{"compound": "Br2OTi", "space_group": "Imm2", "method": "DFT-HSE06", "computed lowest direct bandgap [eV]": 2.76}
{"compound": "NbNdO6Ti", "space_group": "Pna2_1", "method": "r2SCAN, of the electrons alone, at long wavelengths", "optical refractive index": 2.324, "birefringence δ": 0.180}